DFT results

Task: estimate the DFT-r2SCAN result for an interstitial silver atom in hexagonal lanthanum sesquioxide.
Answer: Bader charge of the Ag atom (defect charge +3) 0.88 e, Bader charge of the Ag atom (defect charge +2) 0.74 e, Bader charge of the Ag atom (defect charge +1) 0.54 e and Bader charge of the Ag atom (defect charge -1) -0.37 e

Task: estimate the DFT-r2SCAN result for a silver substitutional on silicon in β-trisilicon tetranitride.
Answer: Bader charge of the Ag atom (defect charge +1) 1.00 e, Bader charge of the Ag atom (defect charge -2) 0.74 e and Bader charge of the Ag atom (defect charge -3) 0.48 e

Task: estimate the DFT-r2SCAN result for an interstitial silver atom in tetragonal GeSi<sub>3</sub> (space group P-4m2) (ordered alloy) (remark: may be far off, from a poor partition).
Answer: Bader charge of the Ag atom (defect charge +1) 0.04 e

Task: estimate the r²SCAN+rVV10 result for a top Ag atom (originally bonded to 4 Cl) carrying 1 NMe2 (the surface has 1 Cl fewer) on (100) surface of AgCl (surface unit cell of 1.81 nm²) (remark: includes a rearrangement of the surface; the whole slab distorted, so it may not be the real surface).
Answer: Bader charge of the Ag atom 0.48 e, total Bader charge of the ligands -0.35 e, outward displacement of the Ag atom -0.27 Å, length of the Ag atom's shortest bond to the surface 2.42 Å and number of the Ag atom's remaining bonds to the surface 1